DFT results

Ga3AlAsSb3 (Pmm2), Pb substituting for Ga (next to 4 Sb), 1 in 12 by AM05 (remark: doubtful: it includes the strain energy of another functional's geometry) -> substitution energy 1.38 eV
trigonal CoSb₂O₆ (cobalt antimonate) (P3̄1m) by PBEsol+SOC (remark: not the ground state; doubtful: the gap is so narrow that the bands may be inverted) -> hole effective mass (harmonic mean over directions) 6.434 m0
C14 Zn₂Ti (P6₃/mmc), (101̄0) surface, thickness t = 4.3 Å by HSE06 hybrid DFT (remark: doubtful) -> WF 4.01 eV
Al₂GaN₃, (010)-oriented slab, approx. thickness: 14 Å, orientation: {110} (parent cubic basis) by HSEsol -> computed VBM–CBM gap 3.72 eV
monoclinic NiPS (P2₁/c), (100) surface, thickness t = 11.0 Å by r2SCAN+rVV10 -> electronic DOS in a window of about ±0.2 eV centered on the Fermi energy 0.639 states/eV per atom
cubic GaNiCoHf (F4̄3m) by PET-OMat-S (machine-learned potential) -> formation enthalpy -0.49 eV atom⁻¹
Mg2Ru2Sn, (100) film, about 10 Å thick (on the ordered crystal's own axes) by DFT (PBEsol) -> a-axis lattice constant 4.156 Å, unit cell dimension b 6.576 Å, mean nearest-neighbour distance 2.562 Å, thickness between the outermost atoms 8.477 Å
orthorhombic BiSc₂LaO₆ (Pmm2), point defect Fᵢ×, supercell size: 30 atoms by TASK -> total spin moment ms of the cell 1 Bohr magnetons, largest local magnetic moment (spin contribution) 0.174 Bohr magnetons
rhombohedral BiKSeTe (R3m) by DFT-LDA (remark: doubtful: it includes the strain energy of another functional's geometry) -> formation enthalpy -0.69 eV atom⁻¹
hexagonal yttria (P3̄m1), point defect F_O (6-fold site), 1/18 substitution by DFT (PBEsol) -> computed maximum gap around the Fermi energy 3.747 eV, computed energy gap between occupied and unoccupied states 0.000 eV; vs observed: undoped Y2O3 (Ia-3): band gap 5.6 eV (approximate value)
CaZrP2 (R-3m), Ti substituting for Zr, 1 in 7 by r2SCAN+D3(BJ)-ATM -> electronic DOS in a window of about ±0.4 eV centered on the Fermi energy 0.147 states/eV per atom
CuSrO₂, (100)-oriented slab, thickness ≈ 9 Å, Zn substituted for the outermost Cu by optB88-vdW -> magnetic moment 0.00 μB per atom
cubic BiAu (Fm3̄m), (110) surface, thickness t = 14.4 Å by r2SCAN meta-GGA -> electronic DOS in a window of about ±0.2 eV centered on the Fermi energy 0.483 states/eV per atom
rhombohedral Zr₃Hf₄C₇ (R3̄m), point defect V_C× (site 4 of 4), supercell size: 42 atoms by DFT (PBEsol) -> electronic DOS in a window of about ±0.4 eV centered on the Fermi energy 0.171 states/eV per atom
monoclinic MoNbS₂Se₂ (C2/m), two-dimensional crystal, 2 layers thick by r2SCAN meta-GGA -> WF 5.96 eV
MgO (Fm-3m), V substituting for Mg, 1 in 27 by optB86b-vdW+U -> total spin moment ms of the cell 3.002 Bohr magnetons, largest local magnetic moment (spin contribution) 2.668 Bohr magnetons